Simulation summary

Calculations on a boron-for-zinc substitution in schafarzikite-type zinc antimonite (1 in every 4 substituted) with r2SCAN yield a substitution energy of 0.65 eV.